r²SCAN+D4 run on Nb3TeBr3Cl4 (No. 156) finished: density = 4.47 g/cm³, decomposition energy ΔEd (compound minus competing phases) = 26 meV per atom